First-principles data

[r²SCAN+rVV10] Be-doped anatase TiO2 (1 Be substituting for Ti and 1 interstitial Be per 8 formula units), most favorable arrangement found, P1 symmetry, no external stress, a ≤ b in the ideal anatase frame (remark: not checked against measurements; the cell is polar, so this may be a frozen ferroelectric's response; includes local shifts around the defects): ionic polarisation using formal charges = 19.0 μC/cm2
[r²SCAN ΔSCF] low-density amorphous InGaZnO4 (5.53 g/cm³), O atom (of a hydroxyl; neighbours Ga at 2.05 Å (which has 4 O), In at 2.30 Å (6 O), In at 2.39 Å (5 O); H at 0.987 Å; 0.99 Å from the defect) at an O vacancy holding two H (charge +2; as one H on metal and a hydroxyl; the missing O was bonded to 2 In, 1 Ga and 1 Zn; nearest metals Ga at 1.7 Å, Zn at 2.0 Å, In at 2.6 Å, In at 2.9 Å and Ga at 3.1 Å) (remark: a learned potential made the glass; without the cell's charged background, about 0.2 eV higher per unit of positive charge): XPS chemical shift ΔEb of the O 1s level relative to its mean in the defect-free film = 1.72 eV
[r²SCAN on HSE06 geometries] Si, Ge-N pair (Ge_Si–N_i), spin-1/2 center with charge 0, near-Cs symmetry: N↑ − N↓ summed over all Ge atoms = 0.00 electrons, N↑ − N↓ summed over all N atoms = 0.02 electrons, N↑ − N↓ summed over all Si atoms = 0.98 electrons
[HSE06-D3(BJ)//r²SCAN+rVV10] a-Si3N4 with an areal density of 4.3 per nm² for NH2 and 4.3 per nm² for NH, reaction N-H* + Ru(cymene)(chd) → N-Ru(cymene)(chd·H)* (Ru(cymene)(chd) = (1,3-cyclohexadiene)(p-cymene)ruthenium) at a full inhibitor layer of acetylacetone (enol) (bound by Hacac + NH2* → C5H7O2* + NH3; 3.4 per nm²), less one molecule per cell,, 1.16 nm² surface unit cell (remark: not checked against measurements; a higher saddle may lie on the way; a spectator ligand has slipped on or left its metal; from a constrained structure, not a true saddle; its edge-sharing tetrahedra may be unusually reactive; one patch of a glass that a learned potential made; the slab has a lower form): transition-state energy relative to the separated reactants = 4.11 eV, transition-state destabilization by the inhibitor (positive if raised), inhibited minus uninhibited surface at their respective best sites = 3.47 eV
[HSE06 hybrid DFT] tetragonal (P42/nmc) HfO2 with Sc on 3.12% of the cation sites and H on 1.56% of the anion sites, stress-free, one quasi-random Hf31ScO63H cell (remark: not checked against measurements): pseudocubic short-axis length = 5.057 Å, intermediate axis length of the pseudocubic unit cell = 5.057 Å, maximum pseudocubic lattice parameter = 5.182 Å
[transition-state theory on HSE06-D3(BJ)//r²SCAN+rVV10] fluorine-passivated α-Al2O3(0001) with 15.3 fluorine atoms per nm², ligand transfer F* + SiHCl(CH3)2 → Cl* + SiHF(CH3)2, which hands Cl to a top Al atom (originally bonded to 3 O and 3 F), surface unit cell of 1.37 nm² (remark: r2SCAN+rVV10 missed its lab check on barriers; a surface atom is also pulled from its site): log10 of the first-order rate constant in s⁻¹ for reaction of the adsorbed reactant at 150 °C = -21.3, log10 of the first-order rate constant in s⁻¹ for reaction of the adsorbed reactant at 250 °C = -14.8, log10 of the first-order rate constant in s⁻¹ for reaction of the adsorbed reactant at 350 °C = -10.3
[HSE06 on r²SCAN geometries] SnO2 (P42/mnm) with Sb on 3.12% of the Sn sites (8.6×10²⁰ cm⁻³), periodic array of neutral dopants, at the undoped r2SCAN lattice, no spin-orbit coupling (remark: not checked against measurements): Fermi level position above the CBM (pristine host, same electron density, compensating jellium) = 1.159 eV
[ωB97M-V//ωB97X-D3(BJ)] gas-phase dissociative ionization e⁻ + Hacac → CH3C(O)CHC(CH2)OH + H⁺ + 2 e⁻, parent molecule: acetylacetone (enol): reaction threshold energy from thermochemistry at 0 K = 17.34 eV
[r²SCAN molecular dynamics] uncovered Pt(111) substrate, one impact of a neutral 14.3 eV Xe atom, 45° off normal, 0 K slab, initial line of flight 1.69 and 0.41 Å from two Pt atoms of the top layer, depth z positive into the slab from the outermost host atom (remark: one trajectory, not a mean): projectile's kinetic energy 1.3 fs into the simulation = 14.37 eV, projectile's kinetic energy 16.5 fs into the simulation = 14.40 eV, projectile's kinetic energy 30.6 fs into the simulation = 14.41 eV, projectile's kinetic energy 44.8 fs into the simulation = 14.31 eV, projectile's kinetic energy 59 fs into the simulation = 13.61 eV, projectile's kinetic energy 74.2 fs into the simulation = 10.45 eV
[PBE0-D3(BJ)//ωB97X-D3(BJ)] gas-phase negative ion formation via e⁻ + RuBr2 → RuBr⁻ + Br (remark: not checked against measurements): reaction threshold energy from thermochemistry at 0 K = 2.03 eV
[PBEsol ΔSCF on r²SCAN geometries] amorphous HfO2 between Ti3AlC(001) electrodes, Hf atom (bonded to 5 O at 2.05 to 2.32 Å, 1 Al at 2.76 Å and 1 Ti at 2.84 Å; 1.8 Å into the amorphous HfO2 from the electrode's outer plane) in a stack (remark: atoms' shifts narrowly missed their lab check; one small model of the interface; the stack's own moments are left out; a final state screened by an electron from the metal, up to 1 eV under the poorly screened one; the oxide's binding energies are probably too high): EB^F(Hf 4f, solid) − EB^V(Hf 4f, HfF4 gas) = -9.92 eV
[HSE06 on r²SCAN+rVV10 geometries] non-polar Pbcn phase of Hf0.5Zr0.5O2, no applied stress, one SQS realization with cell contents Hf16Zr16O64 (remark: not checked against measurements): energy relative to the polar orthorhombic Pca2_1 phase = 19.5 meV per formula unit
[ωB97M-V/C-PCM//B3LYP-D4] reaction SiF3-Si(SiH3)3 + OH⁻ (Si-Si cleavage, aqueous, Si cluster model), explicit solvation by 3 further H2O, 1 mol dm⁻³ etchant, by an associative mechanism (remark: this method missed its lab check): Gibbs free energy barrier at 25 °C (largest rise from the reactants or any preceding minimum) = 45.5 kJ/mol, log10 of the pseudo-first-order Eyring rate constant per bond in s⁻¹ at 25 °C and 1 mol/L etchant = 4.8
[r2SCAN meta-GGA] Si3Ge (P-4m2) with Te on 4.17% of the Si sites (1.5×10²¹ cm⁻³), ordered alloy, periodic array of neutral dopants, site beside 2 Si and 2 Ge, at the undoped r2SCAN lattice, site symmetry mm2, no spin-orbit coupling (remark: the same calculation in HSE06 missed its lab check; another form is close in energy, and other methods may prefer it): electron optical mass (pristine host, rigid-band model, same carrier concentration) = 0.453 m₀, unscreened intraband plasma energy ħω_p of the dopant-free host with the Fermi level rigidly shifted to the same electron density = 3.03 eV
[PBEsol (partly with r²SCAN force constants) + T-matrix and Boltzmann transport] C (Fd-3m), Cu on C's site, neutral, 3 unpaired electrons (remark: the same calculation in r2SCAN missed its lab check; leaves out scattering by the defect's spin or reorientation; rough, as it's largely extrapolated to long waves; from a small supercell, whose images affect the defect strongly): phonon heat conductivity for 1 × 10²¹ defects per cubic centimeter at 300 K = 170 W m-1 K-1
[CCSD(T)//PBE0-D3(BJ)] gas-phase reaction CH3CH2CH2CH2CH3 → CH3CH2CH2CH2 + CH3 (remark: not checked against measurements): reaction enthalpy ΔrH at T = 298 K = 370.4 kJ/mol
[LAK + Landauer transport] hcp Ru(0001) interlayer of 4 atomic planes between fcc Ir(111) leads, in bottom-up order, at most 0.4% strain, no twist between close-packed rows, electrodes mutually aligned (remark: the same calculation in r2SCAN missed its lab check on sharp joins of pure metals; an idealized interface): RA product = 0.386 fΩ m², ⟨R⟩, average electron reflection probability = 41.6 %, G/A (Landauer) = 1.079 ×10¹⁵ S/m²
[harmonic transition-state theory on r²SCAN+rVV10//rev-vdW-DF2] formation of cyclo[CCHCHCHCH]* and H* from a chemisorbed Cp ligand on Mo(110) (remark: the same calculation in rev-vdW-DF2 missed its lab check on barriers): lg(k_fwd/s⁻¹) at 200 °C = 6.2, lg(k_fwd/s⁻¹) at 300 °C = 7.4, lg(k_fwd/s⁻¹) at 400 °C = 8.2, log10 of the reverse reaction rate per site in s⁻¹ at unit coverages and 300 °C = 3.0
[DD-PBE0 on r²SCAN+rVV10 geometries] anatase-phase TiO2 in which 1 Al and 1 V replace Ti atoms in a cell of 16 formula units, lowest-energy configuration found, zero stress, space group P1 (remark: not checked against measurements): calculated energy gap = 3.13 eV
[DFT (PBEsol)] ZrSi2 (Cmcm), random distribution of zirconium vacancies, Zr-site fraction 9%, overall site fraction 2.9/100: r.m.s. atomic displacement √⟨u²⟩ relative to the lattice sites = 0.11 Å, largest principal strain against the perfect crystal at equal volume (in any cell, uncertain by up to 2 points) = 0.6 %
[B2GP-PLYP-D3(BJ)//ωB97X-D3(BJ)] the gas-phase dissociative electron attachment e⁻ + HNSi → SiN⁻ + H, parent molecule: iminosilylene (remark: not checked against measurements): reaction threshold energy from thermochemistry at 0 K = 2.39 eV
[transition-state theory on rev-vdW-DF2//r²SCAN+rVV10] bare (110) face of tungsten, reaction [C2H3O2]* + Hf(OiPr)4 → OiPr* + [C2H3O2]Hf(OiPr)3* (Hf(OiPr)4 = tetraisopropoxohafnium) at a full inhibitor layer of acetic acid (bound by AcOH → C2H3O2* + ½ H2; 7.4 per nm²), less one molecule per cell,, 1.48 nm² slab cell, gas phase at 10 Pa (remark: not checked against measurements; from a constrained structure, not a true saddle; with estimated vibrations): log k (base 10, k in s⁻¹) for the surface reaction from the adsorbed state at 250 °C = -34.5
[LDA on r²SCAN+rVV10 geometries] vacuum-separated Hf0.5Zr0.5O2 (100) slab containing 6 cation planes and constructed from the non-centrosymmetric orthorhombic structure (space group Pca2_1), polar axis c, Hf and Zr in alternate planes, 1×2 cell, bare, doped with 2 La for Hf and 1 O vacancy per 51 Å² cell, dopants in the middle layers (remark: not checked against measurements; the doped film is only metastable): La solution energy with hexagonal La2O3 as reactant and monoclinic HfO2 as product = 0.809 eV per La
[HSE06 hybrid DFT] ZnO, As replacing Zn, charge +2, spin 1/2, about C3v symmetry, nucleus: O with 4 Zn at 1.96 to 2.03 Å, 3.1 Å from the atom with the most spin (remark: this charge is never the stable one): p-projected spin magnetization within the atom's PAW sphere = 0.009 electrons